Simulation summary

formula, functional, remark, segregation energy from the same defect in bulk NiAl (negative if bound) [eV]
diffusion of the pair of substitutional In and a vacancy on Ni sites along the Σ3 (111)[1-10] symmetric tilt grain boundary in CsCl-type NiAl, r2SCAN, not checked against measurements, -1.72